First-principles data

formula	space group	case	theory	estimated position of the lowest-energy 4f–5d absorption of divalent europium [eV]
SrBr2	Pbca	-	r²SCAN+U ΔSCF, scaled to measurement	3.14
Ca2SiS4	Pnma	site: Ca2	r²SCAN+U ΔSCF, scaled to measurement	2.45
orthorhombic Br₃RbSr	No. 62	-	r²SCAN+U ΔSCF, scaled to measurement	3.05
orthorhombic BaBr₃Cs	No. 62	-	r²SCAN+U ΔSCF, scaled to measurement	3.06